Simulation summary

Task: estimate the HSE06 result for a C_Sn center in ordered inverse spinel Zn2SnO4 [P4_122] (remark: this charge state isn't settled).
Answer: d_NN(C–O) at q = 0 1.27 Å and off-centre displacement of the C atom at charge 0 1.20 Å